{"formula": "Sr3MnNb2O9 (strontium manganese niobium oxide)", "sg": "P-3m1", "xc": "r2SCAN+U shifted to the HSE06 gap", "calculated absorption onset relative to the band gap [eV]": 0.54, "direct absorption onset at α = 10 μm⁻¹ [eV]": 4.47, "589 nm absorption coefficient due to k-conserving transitions [per μm]": 0.00, "theoretical maximum power conversion efficiency of a 0.5 μm thick solar cell from direct absorption [%]": 4.5}
{"formula": "Cs3FeO4 (cesium iron oxide)", "sg": "Imm2", "xc": "r2SCAN+U shifted to the HSE06 gap", "calculated absorption onset relative to the band gap [eV]": 0.02, "direct absorption onset at α = 10 μm⁻¹ [eV]": 3.29, "589 nm absorption coefficient due to k-conserving transitions [per μm]": 0.00, "theoretical maximum power conversion efficiency of a 0.5 μm thick solar cell from direct absorption [%]": 7.1}
{"formula": "NaPaBr4", "sg": "C2/m", "xc": "r2SCAN+rVV10 shifted to the HSE06 gap", "calculated absorption onset relative to the band gap [eV]": 0.02, "direct absorption onset at α = 10 μm⁻¹ [eV]": 1.67, "589 nm absorption coefficient due to k-conserving transitions [per μm]": 0.58, "theoretical maximum power conversion efficiency of a 0.5 μm thick solar cell from direct absorption [%]": 29.8}
{"formula": "Ba3CrTa2O9 (barium chromium tantalum oxide)", "sg": "C2/m", "xc": "r2SCAN+U shifted to the HSE06 gap", "calculated absorption onset relative to the band gap [eV]": 1.10, "direct absorption onset at α = 10 μm⁻¹ [eV]": 3.77, "589 nm absorption coefficient due to k-conserving transitions [per μm]": 0.00, "theoretical maximum power conversion efficiency of a 0.5 μm thick solar cell from direct absorption [%]": 3.1}
{"formula": "NaAc2InTe4 (sodium actinium indium telluride)", "sg": "P2/m", "xc": "r2SCAN+rVV10 shifted to the HSE06 gap", "calculated absorption onset relative to the band gap [eV]": 0.94, "direct absorption onset at α = 10 μm⁻¹ [eV]": 3.03, "589 nm absorption coefficient due to k-conserving transitions [per μm]": 1.6, "theoretical maximum power conversion efficiency of a 0.5 μm thick solar cell from direct absorption [%]": 11.1}
{"formula": "LaYSe3 (lanthanum yttrium selenide)", "sg": "Pmmn", "xc": "r2SCAN+rVV10 shifted to the HSE06 gap", "calculated absorption onset relative to the band gap [eV]": 0.33, "direct absorption onset at α = 10 μm⁻¹ [eV]": 2.78, "589 nm absorption coefficient due to k-conserving transitions [per μm]": 2.6, "theoretical maximum power conversion efficiency of a 0.5 μm thick solar cell from direct absorption [%]": 20.7}
{"formula": "Tl3Ge2Cl7", "sg": "I4/mmm", "xc": "r2SCAN+rVV10 shifted to the HSE06 gap", "calculated absorption onset relative to the band gap [eV]": 0.00, "direct absorption onset at α = 10 μm⁻¹ [eV]": 2.47, "589 nm absorption coefficient due to k-conserving transitions [per μm]": 6.2, "theoretical maximum power conversion efficiency of a 0.5 μm thick solar cell from direct absorption [%]": 28.7}
{"formula": "WF5", "sg": "C2/c", "xc": "r2SCAN+U+rVV10 shifted to the HSE06 gap", "calculated absorption onset relative to the band gap [eV]": 0.95, "direct absorption onset at α = 10 μm⁻¹ [eV]": 5.48, "589 nm absorption coefficient due to k-conserving transitions [per μm]": 0.75, "theoretical maximum power conversion efficiency of a 0.5 μm thick solar cell from direct absorption [%]": 9.7}
{"formula": "CsKCuSb (cesium potassium copper antimonide)", "sg": "Cmcm", "xc": "r2SCAN+rVV10 shifted to the HSE06 gap", "calculated absorption onset relative to the band gap [eV]": 0.90, "direct absorption onset at α = 10 μm⁻¹ [eV]": 2.64, "589 nm absorption coefficient due to k-conserving transitions [per μm]": 1.0, "theoretical maximum power conversion efficiency of a 0.5 μm thick solar cell from direct absorption [%]": 16.2}
{"formula": "Cs2KPu3O12 (cesium potassium plutonium oxide)", "sg": "R-3m", "xc": "r2SCAN shifted to the HSE06 gap", "calculated absorption onset relative to the band gap [eV]": 0.44, "direct absorption onset at α = 10 μm⁻¹ [eV]": 2.99, "589 nm absorption coefficient due to k-conserving transitions [per μm]": 0.00, "theoretical maximum power conversion efficiency of a 0.5 μm thick solar cell from direct absorption [%]": 6.1}
{"formula": "double perovskite RuTbSr2O6", "xc": "r2SCAN shifted to the HSE06 gap", "remark": "4f levels left out", "calculated absorption onset relative to the band gap [eV]": 0.52, "direct absorption onset at α = 10 μm⁻¹ [eV]": 3.08, "589 nm absorption coefficient due to k-conserving transitions [per μm]": 0.00, "theoretical maximum power conversion efficiency of a 0.5 μm thick solar cell from direct absorption [%]": 5.6}
{"formula": "CsMg2Hg2As3 (cesium magnesium mercury arsenide)", "sg": "P-4m2", "xc": "r2SCAN+rVV10 shifted to the HSE06 gap", "calculated absorption onset relative to the band gap [eV]": 0.04, "direct absorption onset at α = 10 μm⁻¹ [eV]": 1.86, "589 nm absorption coefficient due to k-conserving transitions [per μm]": 22, "theoretical maximum power conversion efficiency of a 0.5 μm thick solar cell from direct absorption [%]": 28.1}